First-principles data

| Crystal | Symmetry | Case | experiment | Method | Remark | Result |
|---|---|---|---|---|---|---|
| PtAgCu2 | P4/mmm | Li substituting for Ag, 1 in 8 | - | HSE06 hybrid DFT | - | density of states N(E) averaged over approximately E_F ± 0.4 eV 0.254 states/eV per atom |
| VBaO2H | Pmmm | fluorine on the oxygen site (F_O), on 1 of 12 sublattice sites | - | r2SCAN meta-GGA | - | density of states N(E) averaged over approximately E_F ± 0.4 eV 0.270 states/eV per atom; degree of spin polarisation around E_F 99.04 %; total magnetization of the cell 13 μB; largest on-site spin moment 1.994 μB |
| Sc6PtSn2 intermetallic | P31m | neutral scandium vacancy (V_Sc) (14-fold site), 27-site supercell | - | r2SCAN+SOC | - | density of states N(E) averaged over approximately E_F ± 0.4 eV 1.061 states/eV per atom |
| TaNb2MoGe8 | Pm | - | - | vdW-DF2 | - | density of states N(E) averaged over approximately E_F ± 0.4 eV 0.542 states/eV per atom |
| TaHfS2Te2 | P3m1 | neutral tellurium vacancy (V_Te) (next to 3 Ta), 24-site supercell | - | rVV10 | - | density of states N(E) averaged over approximately E_F ± 0.4 eV 0.415 states/eV per atom |
| MgLa7 intermetallic | Fm-3m | - | - | r2SCAN+SOC | - | density of states N(E) averaged over approximately E_F ± 0.4 eV 1.267 states/eV per atom |
| corundum-type vanadium sesquioxide | - | - | ordered moment 1.2 μB (for V) | DFT (PBEsol) | - | density of states N(E) averaged over approximately E_F ± 0.4 eV 0.513 states/eV per atom; degree of spin polarisation around E_F 22.93 %; largest on-site spin moment 0.870 μB |
| Nb2Ti2Ge7Si | C2 | neutral niobium vacancy (V_Nb) (next to 8 Ge and 2 Si), 24-site supercell | - | DFT (PBEsol) | - | density of states N(E) averaged over approximately E_F ± 0.4 eV 0.377 states/eV per atom |
| SnNbZr2S6Te2 | Cm | - | - | r2SCAN+D3(BJ) | - | density of states N(E) averaged over approximately E_F ± 0.4 eV 0.251 states/eV per atom; energy relative to the composition-weighted average of ZrSnS3Te and ZrNbS3Te in their P3m1 forms -3.290 meV/atom |
| yttrium copper oxide Y3CuO | Cmcm | - | - | HSE06 hybrid DFT | - | density of states N(E) averaged over approximately E_F ± 0.4 eV 0.625 states/eV per atom |
| CaSrCd2 intermetallic | R3m | - | - | DFT (PBEsol) | doubtful | density of states N(E) averaged over approximately E_F ± 0.4 eV 0.776 states/eV per atom |
| Heusler FeCo2Si | - | antimony on the silicon site (Sb_Si), on 1 of 8 sublattice sites | - | optPBE-vdW | - | density of states N(E) averaged over approximately E_F ± 0.4 eV 1.149 states/eV per atom; total magnetization of the cell 42.53 μB; largest on-site spin moment 2.748 μB |
| scandium tin antimonide Sc10Sn3Sb3 | P-62m | - | - | rev-vdW-DF2 | - | density of states N(E) averaged over approximately E_F ± 0.4 eV 0.861 states/eV per atom |
| Rh3Ga5 intermetallic | P-1 | lead on the gallium site (Pb_Ga) (site 3 of 5), on 1 of 20 sublattice sites | - | HSE06 hybrid DFT | - | density of states N(E) averaged over approximately E_F ± 0.4 eV 0.239 states/eV per atom |
| paramontroseite vanadium dioxide | - | chromium on the vanadium site (Cr_V), on 1 of 8 sublattice sites | - | DFT (PBEsol) | - | density of states N(E) averaged over approximately E_F ± 0.4 eV 0.470 states/eV per atom; degree of spin polarisation around E_F 78.69 %; total magnetization of the cell 9 μB; largest on-site spin moment 2.199 μB |
| gallium germanide Ga8Ge | C2/m | - | - | DFT (PBEsol) | - | density of states N(E) averaged over approximately E_F ± 0.4 eV 0.400 states/eV per atom |